First-principles data

With r2SCAN meta-GGA, we obtain for Ti at the (21-31) twin boundary in hcp Ru (one solute atom per 0.93 nm²) (remark: this method missed its lab check) an E_seg at the most favorable segregation site, relative to a substitutional site in bulk Ru (negative if bound) of -0.50 eV.